DFT results

When an extra Li atom in amorphous Al2SiO5 (charge +1, mean over cells) is calculated with RPA on r2SCAN's orbitals (remark: not checked against measurements; a learned potential made the glass; from 1 of 2 cells), the ΔEm relative to r2SCAN for migration 10 Å from the lowest site is -0.03 eV. When an Na atom inserted into amorphous WO3 (q = +1, mean over supercells) is calculated with RPA on r2SCAN's orbitals (remark: not checked against measurements; a learned potential made the glass; from 1 of 2 cells), the ΔEm relative to r2SCAN for migration 10 Å from the lowest site is -0.03 eV. We ran RPA on r2SCAN's orbitals on an Al atom inserted into amorphous LaAlO3 (q = +3, mean over supercells) (remark: not checked against measurements; a learned potential made the glass; a lower path may be missing; from 1 of 2 cells) and found that its ΔEm relative to r2SCAN for migration 10 Å from the lowest site is 0.23 eV. When an interstitial K atom in amorphous hydrogenated silicon carbonitride, a-SiCN:H, containing 39 at.% H (q = +1, mean over supercells) is calculated with RPA on r2SCAN's orbitals (remark: not checked against measurements; the glass is a bond-switching model; from 1 of 4 cells), the ΔEm relative to r2SCAN for migration 10 Å from the lowest site is 0.06 eV.